Formula  Symmetry  Functional  Result
monoclinic yttrium oxide  -  r2SCAN meta-GGA  m_e* (39° from [100]) 0.90 m_e; m_e* along b 1.7 m_e; electron mass 39° off the ab-plane normal 1.7 m_e
Ba3Pt4Sn4  I-43m, #217  r2SCAN meta-GGA  C11 117 GPa; C12 53.1 GPa; C44 6.8 GPa
AgPdF4  C2/c, #15  r2SCAN meta-GGA  splitting between the top valence band and the next same-spin band 0.00 eV
Tl4Mg3SnF12  Im-3m, #229  r2SCAN meta-GGA  avg. Bader vol. (Tl) 25.6 Å3; avg. Bader vol. (Mg) 4.7 Å3; avg. Bader vol. (Sn) 16.5 Å3; avg. Bader vol. (F) 14.1 Å3
Ti2Pd9Sn  P4/mmm, #123  r2SCAN meta-GGA  density of states at the Fermi level with spin-orbit coupling 0.14 per eV per atom
NiRh2Te4  Fd-3m, #227  r2SCAN meta-GGA  NN Ni–Te separation 2.45 Å; NN Rh–Te separation 2.65 Å
ScAl3C3  P63/mmc, #194  GW (G0W0@HSE06)  computed smallest direct gap 2.65 eV; renormalisation factor Z at the valence-band maximum 0.79; quasiparticle residue at the bottom of the conduction band 0.80
Ba(AsF6)F  P-1, #2  r2SCAN meta-GGA  energy offset between the first and second valence bands 0.18 eV
ordered Ta3W0.5Mo0.5  I4/mmm, #139  r2SCAN meta-GGA  mean atomic volume 17.4 A^3/atom
Sc2RuAl4Ge2  I4/mmm, #139  r2SCAN meta-GGA  mean atomic volume 17.7 A^3/atom
Cs3In5Ga4  I-4m2, #119  r2SCAN meta-GGA  effective mass of holes in the a–b plane 0.24 m_e; m*_h,∥c 0.80 m_e
Sr2PdAgP2  P-6m2, #187  r2SCAN meta-GGA  palladium 4d occupation number per atom 9.4; occupied Pd 4d band center relative to the Fermi level -2.88 eV; silver 4d occupation number per atom 9.8; occupied Ag 4d band center relative to the Fermi level -5.15 eV; phosphorus 3p occupation number per atom 4.4; occupied P 3p band center relative to the Fermi level -2.43 eV